[r²SCAN] ScRu₃B₂ (space group No. 191): net magnetic moment μ = 0.00 μB per atom
[r²SCAN+rVV10] MnP2O6 (space group C2): net magnetic moment μ = 0.00 μB per atom
[r²SCAN+U] double perovskite Ba₂MnWO₆: net magnetic moment μ = 0.00 μB per atom
[r²SCAN+rVV10] Sr₃P₄ (space group No. 43): net magnetic moment μ = 0.00 μB per atom
[GGA-PBE] Mg₃V₂B₁₀ (space group No. 65): net magnetic moment μ = 0.00 μB per atom
[GGA-PBE] RbMn₂S₄ (space group No. 10): net magnetic moment μ = 0.71 μB per atom
[r²SCAN] V₄Mo₂Ge₃C₃ (space group No. 187): net magnetic moment μ = 0.00 μB per atom
[r²SCAN0] cubic CaZrF₆ (space group No. 225): net magnetic moment μ = 0.00 μB per atom
[r²SCAN+rVV10] K₃Li₇Be₁₀P₁₀ (space group No. 6): net magnetic moment μ = 0.00 μB per atom
[r²SCAN+D4] AgCuCl4 (space group P2/c) (remark: the magnetic order is undecided): net magnetic moment μ = 0.01 μB per atom
[r²SCAN] Lu₄C₃ (space group No. 220): net magnetic moment μ = 0.00 μB per atom
[r²SCAN+rVV10] CsVO₃ (space group No. 57): net magnetic moment μ = 0.00 μB per atom